DFT results

LDA predicts that an atomically thin sheet of CdI2-type hafnium diselenide (2 layers) has an electron affinity χ of 5.31 eV.